Simulation summary

We ran hybrid DFT (HSE06) on Sr4Zr4O11 (Pm) and found that its calculated band gap is 0.74 eV.
We ran a learned potential, on a structure that the potential relaxed and DFT didn't on NaZr2N3 (Immm) and found that its equilibrium volume V0 from ML force field relaxation only (no DFT relaxation) is 12.17 A^3/atom, its E_f (MLIP energy and geometry, not DFT-relaxed) is -1.458 eV atom⁻¹ and its machine-learned force field energy above the hull of competing phases (MLFF-optimised geometry, not optimised by DFT) is 40 meV/atom.
We ran DFT (r2SCAN) on Ta36InSi17C18 (Cm) and found that its rigidity modulus is 103 GPa and its Young's modulus E is 268 GPa.
When UZr2C3 (C2/m) is calculated with DFT (r2SCAN), the rigidity modulus is 133 GPa and the Young's modulus E is 334 GPa.
We ran DFT (r2SCAN) on MgScHf2N4 (I-4m2) and found that its rigidity modulus is 180 GPa and its Young's modulus E is 428 GPa.
When InCrNbO7 (P-3) is calculated with r2SCAN+rVV10, the calculated lowest direct bandgap is 2.38 eV.
When V2GaB2 (Cmmm) is calculated with DFT (PBEsol), the V/N is 9.9 A^3/atom.
When Ga5Cr7O17 (Cmcm) is calculated with r2SCAN+U, the site magnetic moment (max.) is 2.42 Bohr magnetons, the magnetization is 0.00 T and the energy of the lowest non-ferromagnetic order relative to the ferromagnetic state is -28 meV per magnetic atom.
We ran DFT (r2SCAN) on Li2Y14IrO14I7Br12 (P-1) and found that its energy above the lowest-energy combination of other phases is 44 meV/atom.
When Cu4Zn2InO8 (I4/mmm) is calculated with DFT (r2SCAN), the magnetization M is 0.00 Bohr magnetons per atom.
We ran DFT (r2SCAN) on NiAl6TiO12 (R3c) and found that its E_f is -3.06 eV atom⁻¹.
When the (11-22) surface of KNbTe2 (P-6m2) is calculated with r2SCAN+rVV10, the surface formation energy is 0.54 J m⁻².